First-principles data

Formula; Symmetry; Method; Remark; Result
tetragonal Co2Be; No. 139; DFT (r2SCAN); -; "highest magnetic moment on any atom 1.97 μB; μ_0M_s 0.00 T; absolute value of the spin polarization at E_F 0.00 %; energy gain of the FM state over the most stable alternative spin configuration -6 meV per magnetic atom"
triclinic BiCu4O4; No. 1; r²SCAN+rVV10; -; "highest magnetic moment on any atom 0.60 μB; μ_0M_s 0.00 T; energy gain of the FM state over the most stable alternative spin configuration -40 meV per magnetic atom"
zircon GdVO4; -; DFT (r2SCAN); -; "highest magnetic moment on any atom 6.88 μB; μ_0M_s 0.00 T; energy gain of the FM state over the most stable alternative spin configuration -1 meV per magnetic atom"
orthorhombic CsCoFeO4; No. 33; hybrid DFT (HSE06); -; "highest magnetic moment on any atom 3.61 μB; μ_0M_s 0.00 T"
orthorhombic Y2Ge; No. 51; DFT (r2SCAN); the magnetic order is undecided; "highest magnetic moment on any atom 0.24 μB; μ_0M_s 0.01 T; absolute value of the spin polarization at E_F 16 %; energy gain of the FM state over the most stable alternative spin configuration 2 meV per magnetic atom"
trigonal CaTiVCoCu; No. 164; DFT (r2SCAN); the magnetic order is undecided; "highest magnetic moment on any atom 1.32 μB; μ_0M_s 0.10 T; absolute value of the spin polarization at E_F 38 %; energy gain of the FM state over the most stable alternative spin configuration 2 meV per magnetic atom"
rhombohedral Gd2O3; No. 167; DFT (r2SCAN); -; "highest magnetic moment on any atom 6.85 μB; μ_0M_s 0.00 T; energy gain of the FM state over the most stable alternative spin configuration -5.2 meV per magnetic atom"
orthorhombic Fe4O5; No. 63; r²SCAN+U; -; "highest magnetic moment on any atom 3.89 μB; μ_0M_s 0.00 T; energy gain of the FM state over the most stable alternative spin configuration -93 meV per magnetic atom"
orthorhombic AgBiRuO4; No. 62; r²SCAN+rVV10; -; "highest magnetic moment on any atom 1.07 μB; μ_0M_s 0.00 T; energy gain of the FM state over the most stable alternative spin configuration -45 meV per magnetic atom"
orthorhombic YPtCrO5; No. 33; r²SCAN+U; -; "highest magnetic moment on any atom 2.38 μB; μ_0M_s 0.00 T; energy gain of the FM state over the most stable alternative spin configuration -1 meV per magnetic atom"
hexagonal Mn2CoSi3; No. 193; DFT (r2SCAN); -; "highest magnetic moment on any atom 2.49 μB; μ_0M_s 0.00 T; absolute value of the spin polarization at E_F 0.00 %; energy gain of the FM state over the most stable alternative spin configuration -125 meV per magnetic atom"
orthorhombic CrO(PO4); No. 40; r²SCAN+U; -; "highest magnetic moment on any atom 0.80 μB; μ_0M_s 0.00 T; energy gain of the FM state over the most stable alternative spin configuration -11 meV per magnetic atom"